{"formula": "trigonal Ti3InS6", "sg": "P-3m1", "case": "neutral point defect Va_Ti (site 2 of 2), 30-atom simulation cell", "xc": "HSE", "electronic density of states near the Fermi level (within about 0.4 eV) [states/eV per atom]": 0.197}
{"formula": "tetragonal YZrAs", "sg": "I4/mmm", "case": "neutral point defect Y_i, 30-atom simulation cell", "xc": "HISS", "electronic density of states near the Fermi level (within about 0.4 eV) [states/eV per atom]": 0.551}
{"formula": "MnCo2Ge", "sg": "Fm-3m", "case": "As substituting for Mn, 12.5% As", "xc": "AM05", "electronic density of states near the Fermi level (within about 0.4 eV) [states/eV per atom]": 0.481, "spin polarization near E_F [%]": 29.07, "cell spin magnetic moment [μB]": 38.01, "largest local spin magnetic moment μ_spin [μB]": 3.022}
{"formula": "monoclinic IrNiAg5", "sg": "Cm", "xc": "vdW-DF-C09", "electronic density of states near the Fermi level (within about 0.4 eV) [states/eV per atom]": 0.814}
{"formula": "A15 Mo3Ir", "case": "point defect Mg_Ir, on 1 of 8 sublattice sites", "xc": "GGA-PBEsol", "electronic density of states near the Fermi level (within about 0.4 eV) [states/eV per atom]": 0.998}
{"formula": "hexagonal AuCu2Sn3", "sg": "P63/mmc", "xc": "optB88-vdW", "electronic density of states near the Fermi level (within about 0.4 eV) [states/eV per atom]": 0.321}
{"formula": "orthorhombic TiIrP", "sg": "Pnma", "case": "neutral point defect O_i, 24-atom simulation cell", "xc": "HSE", "electronic density of states near the Fermi level (within about 0.4 eV) [states/eV per atom]": 0.193}
{"formula": "CoCu8", "sg": "I4/mmm", "xc": "r²SCAN", "electronic density of states near the Fermi level (within about 0.4 eV) [states/eV per atom]": 0.336, "spin polarization near E_F [%]": -16.68, "largest local spin magnetic moment μ_spin [μB]": 1.799}